First-principles data

Within HSE06, a (001)-oriented surface of ullmannite-type IrSbS (thickness t = 9.0 Å) is found to have an electron affinity of 4.44 eV.
Within PBEsol, Ta2Pd4Ag2Hg (space group Cm) is found to have a formation energy of -0.18 eV/atom.